Within MACE-MPA-0 (machine-learned potential), C1 O8 Si3 in C2 is found to have a lowest zone-centre optic mode frequency (negative when imaginary) of 54.12 1/cm.
C2 Cr1 Ti1 in R3̄m was studied in PET-OMat-S (machine-learned potential), where its lowest zone-centre optic mode frequency (negative when imaginary) equals 139.5 1/cm.
Rb2PdF6 in Fm-3m was studied in DFT-PBEsol, where its lowest zone-centre optic mode frequency (negative when imaginary) equals 56.23 1/cm, its average high-frequency dielectric constant equals 2.340, its long-wavelength refractive index n_∞ averaged over polarisation directions equals 1.530 and its optical birefringence (extraordinary minus ordinary) equals 0.000.
Within EAM (force field), hcp Re in P63/mmc (-0.75% biaxial strain in the (0001) plane) is found to have a lowest zone-centre optic mode frequency (negative when imaginary) of 124.7 1/cm.
Within MACE-MPA-0 (machine-learned potential), C6 Hf1 Si3 V2 in P31m is found to have a lowest zone-centre optic mode frequency (negative when imaginary) of 100.2 1/cm.
Ge1 Hf1 O4 in C2/m was studied in DFT-PBEsol, where its lowest zone-centre optic mode frequency (negative when imaginary) equals 79.60 1/cm.
Within DFT-PBEsol, Al4P3As in I-42m (+1% biaxial strain in the (001) plane, other dimensions held) is found to have a lowest zone-centre optic mode frequency (negative when imaginary) of 123.3 1/cm, an average high-frequency dielectric constant of 8.670 and a long-wavelength refractive index n_∞ averaged over polarisation directions of 2.945.
Within MACE-MPA-0 (machine-learned potential), C2 Mo1 Si1 in P6₃mc (biaxially strained by +2% in the (0001) plane, cell otherwise fixed) is found to have a lowest zone-centre optic mode frequency (negative when imaginary) of 87.72 1/cm.
Within DFT-PBEsol, Pt3Al in Pm-3m (on the lattice of Pt3In) is found to have a lowest zone-centre optic mode frequency (negative when imaginary) of 73.51 1/cm.
Al3 Co1 in R3̄m was studied in MACE-MPA-0 (machine-learned potential), where its lowest zone-centre optic mode frequency (negative when imaginary) equals 94.80 1/cm.
Within PET-OMat-S (machine-learned potential), Al1 Fe1 La2 O6 in Fm3̄m (remark: not the ground state) is found to have a lowest zone-centre optic mode frequency (negative when imaginary) of -158.6 1/cm.
Within DFT-PBE, t-HfO₂ (at 12 gigapascals) is found to have a lowest zone-centre optic mode frequency (negative when imaginary) of 113.4 1/cm.
Within MACE-MPA-0 (machine-learned potential), Al2 In1 O6 Sc1 in P3̄m1 is found to have a lowest zone-centre optic mode frequency (negative when imaginary) of 109.9 1/cm.
Within SevenNet-0 (machine-learned potential), As1 Lu1 Pb2 Se6 in P4/mmm is found to have a lowest zone-centre optic mode frequency (negative when imaginary) of -143.6 1/cm.
A sheet of GeSnTe4 was studied in PBE+D3(BJ), where its lowest zone-centre optic mode frequency (negative when imaginary) equals 39.93 1/cm.
ordered Cd₀.₅Hg₀.₅S₀.₅Te₀.₅ in R3m (-1.5% (0001) biaxial strain) was studied in DFT-PBE, where its lowest zone-centre optic mode frequency (negative when imaginary) equals 23.61 1/cm.
Within MACE-MPA-0 (machine-learned potential), ordered Mg₀.₄Cd₀.₂Hg₀.₄Te in I4̄m2 is found to have a lowest zone-centre optic mode frequency (negative when imaginary) of 23.44 1/cm.
N1 Ta1 in P6₃/mmc was studied in DFT-PBE, where its lowest zone-centre optic mode frequency (negative when imaginary) equals 114.3 1/cm.
Within DFT-PBEsol, ordered PbS₀.₂₅Se₀.₇₅ in P6̄m2 is found to have a lowest zone-centre optic mode frequency (negative when imaginary) of 27.73 1/cm.
N2 S2 Sc2 Zr1 in P6̄m2 was studied in MACE-MPA-0 (machine-learned potential), where its lowest zone-centre optic mode frequency (negative when imaginary) equals -106.8 1/cm.
Within DFT-PBEsol, InGaAs2 in P3m1 is found to have a lowest zone-centre optic mode frequency (negative when imaginary) of 43.31 1/cm.
Within PET-MAD-S 1.6 (machine-learned potential), K1 Na5 S6 in Amm2 is found to have a lowest zone-centre optic mode frequency (negative when imaginary) of 51.93 1/cm.
bulk Janus 3R-MoSSe was studied in vdW-DF2, where its lowest zone-centre optic mode frequency (negative when imaginary) equals 177.6 1/cm.
Ga3PAsSb in P3m1 was studied in DFT (LDA), where its lowest zone-centre optic mode frequency (negative when imaginary) equals 44.70 1/cm.